tetragonal Fe3InAl2 (space group P4/mmm, tetragonal) / DFT-r2SCAN / magnetic moment per atom 0.9 μB per atom
trigonal RbBaSbCl6 (space group P312, trigonal) / DFT (LDA) (remark: doubtful: it relaxed to a cell whose proportions differ from the given one's by over 8%) / CBM effective mass 0.99 m_e
tetragonal Ti4Ir (space group I4/m, tetragonal) / DFT-HSE06 / lowest ω_opt(Γ) (< 0 if imaginary) 137.0 cm⁻¹
tetragonal Ta2Nb2Co (space group I4/mmm, tetragonal) / DFT-PBEsol (remark: doubtful: it relaxed to a cell whose proportions differ from the given one's by over 8%) / computed E_g 0.0 eV
tetragonal BaPtAl6 (space group P4/mmm, tetragonal) / DFT-HSE06 / computed E_g 0.0 eV
tetragonal Mn3PtP (space group P-4m2, tetragonal) / rev-vdW-DF2 / magnetic moment per atom 0.0 μB per atom
InAl3Sb4 (space group P3m1) / DFT-PBEsol / average volume per atom 31 Å^3/atom
GdAsO4 (space group I41/amd), +3.38% shear strain between [110] and [001] / DFT-PBEsol / lowest ω_opt(Γ) (< 0 if imaginary) 81.06 cm⁻¹
tetragonal Cs2TaOCl5 (space group I4mm, tetragonal) / DFT-PBEsol / CBM effective mass 1.50 m_e
LaRhP (space group I41md) / DFT-r2SCAN / enthalpy of formation -1.4 eV per atom
monoclinic Sr6SbAs2Br3 (space group C2/m, monoclinic) / optB88-vdW / average volume per atom 34 Å^3/atom
orthorhombic Fr2Na2TeSe (space group Imma, orthorhombic) / r²SCAN+D4 / CBM effective mass 0.22 m_e
orthorhombic RhCu3 (space group Pmmm, orthorhombic) / SCAN (remark: doubtful: it includes the strain energy of another functional's geometry) / enthalpy of formation 0.1 eV per atom
Ca2Li3Ga (space group Cm) / PET-OMat-S (machine-learned potential) / bulk modulus K 22 GPa
tetragonal Cu2SnGeP4 (space group I-4, tetragonal) / DFT-r2SCAN / enthalpy of formation -0.1 eV per atom
rhombohedral TiNbP2 (space group R3m, rhombohedral), at the lattice parameters of ScNbP2 / DFT-PBEsol / electron-phonon resistivity at 300 K 48 micro-ohm cm
rhombohedral Na3SbTe3 (space group R3m, rhombohedral) / DFT-PBEsol (remark: without LO-TO splitting) / top zone-centre optical mode 175 cm⁻¹
tetragonal CaLa2Cd3 (space group P4/mmm, tetragonal) / r²SCAN+SOC / enthalpy of formation -0.4 eV per atom
orthorhombic VIr (space group Pmma, orthorhombic), at the lattice parameters of CrIr / PET-OMAD-S (machine-learned potential) (remark: without LO-TO splitting) / top zone-centre optical mode 300 cm⁻¹
tetragonal CaHfSb (space group P4/nmm, tetragonal) / DFT-PBEsol / DOS near E_F (about ±0.2 eV) 0.370 states/eV per atom / isotropic shear modulus μ (Hill approximation) 37.86 GPa / isotropic Young's modulus in the Voigt–Reuss–Hill (VRH) scheme 95.61 GPa / elastic stiffness c11 112.3 GPa / elastic stiffness c12 67.70 GPa / elastic stiffness c13 32.93 GPa
AlGaNP (space group P1) / PET-MAD-S 1.6 (machine-learned potential) / average volume per atom 15 Å^3/atom
MgZn2N2 (space group P-3m1), +1% biaxial strain in the (0001) plane / vdW-DF3-opt1 / computed smallest direct gap 0.298 eV
monoclinic Na2In3Cl5 (space group C2/m, monoclinic) / PET-MAD-S 1.6 (machine-learned potential) / average volume per atom 27 Å^3/atom
orthorhombic VNb2 (space group Cmmm, orthorhombic) / DFT-r2SCAN / DOS near E_F (about ±0.2 eV) 1.602 states/eV per atom